Simulation summary

According to r2SCAN on HSE06 geometries, a C–Ga defect pair (C(O)–Ga(Hf)) in HfZrO4 (hafnium zirconate) in Pc, no. 7 (polar orthorhombic phase, Hf and Zr in alternate (001) planes, charge 0, spin 1/2, on the O site with 2 Hf and 1 Zr at a mean 2.11 Å, about C1 symmetry, nucleus: Zr with 7 O at 2.03 to 2.83 Å and 1 C at 2.31 Å, 2.31 Å from the atom with the most spin) (remark: this charge is never the stable one; the isotropic part is numerically unsure by about 3 MHz; the isotropic part lacks core polarization; in a test radical the isotropic part was over 25% off the all-electron value) has an a_iso(⁹¹Zr) of 14.1 MHz.
At the DD-PBE0 on HSE06 geometries level, a Ga–La defect pair (Ga(Zr)–La(Zr)) in monoclinic zirconium(IV) oxide in P21/c, no. 14 (charge -1, spin 1/2, about C1 symmetry, nucleus: Zr with 7 O at 2.07 to 2.22 Å, 2.18 Å from the atom with the most spin) (remark: this charge is never the stable one; the isotropic part is numerically unsure by about 3 MHz; the isotropic part lacks core polarization) shows an a_iso(⁹¹Zr) of 5.72 MHz.